DFT results

PdTl2ClBr3 (space group Amm2, orthorhombic) | HISS | calculated lowest direct band-gap energy E_dir: 3.027 eV
BeZnS2 (space group Cm), (11-20) surface, 7.2 Å film | r2SCAN | calculated lowest direct band-gap energy E_dir: 3.896 eV